compound & symmetry & functional & remark & energy of mixing from YN and InN in the Fm-3m structure [meV/atom] \\
\hline
InYN$_{2}$ & P4/mmm, #123 & WC & doubtful: it includes the strain energy of another functional's geometry & 43.13 \\